[DFT-r2SCAN] Hf1 Rh2 Sc1(112) (I4/mmm, No. 139): specific surface energy = 1.54 J/m²
[DFT-PBEsol] B2 C2 Dy1(001) (P4/mbm, No. 127): specific surface energy = 1.87 J/m²
[DFT-r2SCAN] MgAl10O16 (Cm), (20-1) surface: specific surface energy = 1.54 J/m²
[DFT-r2SCAN] Mo1 N2 Ti1(10-11) (P6_3/mmc, No. 194): specific surface energy = 1.15 J/m²
[DFT-r2SCAN] Ge1 Mg6 O8(211) (Fm-3m, No. 225): specific surface energy = 2.22 J/m²
[DFT-r2SCAN] Bi6 Fe1 Nb3 O18(001) (P1, No. 1) (remark: may be polar): specific surface energy = 0.71 J/m²
[DFT-r2SCAN] B2 O6 Sn1 Zn1(10-17) (R-3, No. 148): specific surface energy = 0.96 J/m²
[DFT-r2SCAN] Fe3 Pd5(111) (Cmmm, No. 65): specific surface energy = 1.78 J/m²
[r2SCAN+rVV10] LiSiB (F-43m), (311) surface (remark: may be polar): specific surface energy = 2.19 J/m²
[DFT-r2SCAN] Ge1 In4 Se4(201) (Pa-3, No. 205): specific surface energy = 0.55 J/m²
[DFT-r2SCAN] TiP-type HfP(20-23) (P6_3/mmc, No. 194): specific surface energy = 1.74 J/m²
[DFT-r2SCAN] Al1 Mn3 Nb2(0001) (P6_3/mmc, No. 194): specific surface energy = 2.24 J/m²
[DFT-r2SCAN] HfTa2 (P63/mmc), (11-21) surface: specific surface energy = 2.34 J/m²
[DFT-r2SCAN] O8 Sn1 W2(111) (P2/c, No. 13): specific surface energy = 0.58 J/m²
[r2SCAN+rVV10] PbSc2Te4 (I41/amd), (211) surface (remark: perhaps lowered by a distortion): specific surface energy = 0.48 J/m²
[DFT-r2SCAN] P1 Ti3(110) (P4_2/n, No. 86): specific surface energy = 2.01 J/m²
[r2SCAN+rVV10] ternary skutterudite Ge3Ir2Se3 (R-3), (0001) surface: specific surface energy = 1.26 J/m²
[DFT-r2SCAN] As2 Ni4 Sm1(110) (P4_2/mnm, No. 136), no spin: specific surface energy = 1.50 J/m²
[r2SCAN+rVV10] Pd3 Se8 Ta2(100) (Pbam, No. 55): specific surface energy = 0.37 J/m²
[r2SCAN+U] B2 Cr1 In1 O6(01-12) (R-3, No. 148): specific surface energy = 1.23 J/m²
[DFT-r2SCAN] Ce5 O12 Ti2(11-2) (C2/m, No. 12): specific surface energy = 0.80 J/m²
[DFT-r2SCAN] Cu1 Mn1 Pt6(211) (Fm-3m, No. 225): specific surface energy = 1.98 J/m²
[DFT-r2SCAN] Cs1 Ga1 O2(111) (Fd-3m, No. 227): specific surface energy = 0.72 J/m²
[DFT-r2SCAN] Ni2Zn3Si (Fd-3m), (211) surface, no spin: specific surface energy = 1.61 J/m²
[DFT-r2SCAN] Au1 Cd1 La1(10-11) (P-62m, No. 189): specific surface energy = 0.99 J/m²
[r2SCAN+rVV10] Al2 As4 Mg1 Sn1(103) (I-42m, No. 121): specific surface energy = 0.89 J/m²
[r2SCAN+rVV10] pseudowollastonite (CaSiO3) (C2/c, No. 15), (112) surface: specific surface energy = 1.01 J/m²
[r2SCAN+rVV10] B3 Li1 N6 Sr4(321) (Im-3m, No. 229) (remark: may be polar): specific surface energy = 1.27 J/m²
[r2SCAN+rVV10] In2 Mo1 O6(01-11) (P321, No. 150): specific surface energy = 1.20 J/m²
[r2SCAN+rVV10] Er4 O4 S3(001) (Amm2, No. 38): specific surface energy = 1.27 J/m²
[DFT-r2SCAN] Ca2 La2 Mg1 O12 Ti3(-112) (P1, No. 1): specific surface energy = 1.30 J/m²
[DFT-r2SCAN] WC-type ZrTe(21-31): specific surface energy = 0.95 J/m²